| compound | space group | case | method | remark | result |
|---|---|---|---|---|---|
| BaMg2O3 | Immm, #71 | (010) biaxial strain, ε = -0.75% | MACE-MPA-0 (machine-learned potential) | - | energy relative to the unstrained cell 0.773 meV/atom; mean in-plane stress, positive in tension -1.237 GPa |
| CdHg2ZnTe4 | P-4m2, #115 | (110) biaxial strain, ε = -2% | GAM | - | energy relative to the unstrained cell 3.774 meV/atom; mean in-plane stress, positive in tension -0.760 GPa |
| MgCd4S2Se3 | R3m, #160 | -4.5% [0001] uniaxial strain | PBEsol | - | energy relative to the unstrained cell 10.18 meV/atom; uniaxial stress, positive in tension -2.641 GPa |
| Pb3Sn2Se4Te | R3m, #160 | +2.25% [0001]/[1-100] shear strain | HISS | doubtful: the cells may differ in a second way, such as a distortion that only some of them made, so their differences needn't come from the stated change | energy relative to the unstrained cell -0.324 meV/atom; shear stress 0.524 GPa |
| InBiTa2O8 | P-1 | +1.6% biaxial strain in the (001) plane, other dimensions held | PBEsol | - | energy relative to the unstrained cell 6.390 meV/atom; mean in-plane stress, positive in tension 4.803 GPa |
| AgCuIn2Te4 | I-42m, #121 | (001)-plane biaxial strain: +2%, cell clamped out of plane | r2SCAN+D3(BJ) | - | energy relative to the unstrained cell 7.781 meV/atom; mean in-plane stress, positive in tension 1.889 GPa |
| MgBi2O6 | P42/mnm | +0.5% biaxial strain in the (001) plane | r2SCAN+SOC | - | energy relative to the unstrained cell 0.429 meV/atom; mean in-plane stress, positive in tension 1.080 GPa |
| MgCd3S3Se | P3m1, #156 | (0001) biaxial strain, ε = -2.4% | r2SCAN | - | energy relative to the unstrained cell 8.566 meV/atom; mean in-plane stress, positive in tension -2.274 GPa |
| full-Heusler FeCo2Ga | - | uniaxial [111] strain of +1.5%, laterally clamped | CHGNet 0.3.0 (machine-learned potential) | - | energy relative to the unstrained cell 1.914 meV/atom; uniaxial stress, positive in tension 3.256 GPa |
| BaLaZn2Si2 | P-3m1, #164 | (0001) biaxial strain, ε = +2% | SevenNet-l3i5 (machine-learned potential) | - | energy relative to the unstrained cell 5.711 meV/atom; mean in-plane stress, positive in tension 1.795 GPa |
| delafossite AgInO2 | R-3m, #166 | (11-20) biaxial strain, ε = +1.6% | PBEsol | - | energy relative to the unstrained cell 5.541 meV/atom; mean in-plane stress, positive in tension 3.960 GPa |
| CdI2-type NiO2 | - | +0.8% [1-100] uniaxial strain | r2SCAN+D3(BJ) | - | energy relative to the unstrained cell 0.658 meV/atom; uniaxial stress, positive in tension 2.797 GPa |
| KTaO3 | Pm-3m, #221 | uniaxial [110] strain of +1.5%, laterally clamped | PET-OMat-S (machine-learned potential) | - | energy relative to the unstrained cell 3.020 meV/atom; uniaxial stress, positive in tension 4.869 GPa |
| double perovskite Ca3WO6 | - | (100) biaxial strain, ε = +1.2% | PET-OMat-S (machine-learned potential) | - | energy relative to the unstrained cell 2.657 meV/atom; mean in-plane stress, positive in tension 2.612 GPa |
| MoAs2 | C2/m | +6.75% shear strain between [001] and [010] | PET-MAD-S 1.6 (machine-learned potential) | - | energy relative to the unstrained cell 20.17 meV/atom; shear stress 5.547 GPa |
| Sr2Ag2AsPO8 | Amm2, #38 | +2% [010] uniaxial strain | r2SCAN | - | energy relative to the unstrained cell 1.764 meV/atom; uniaxial stress, positive in tension 1.956 GPa |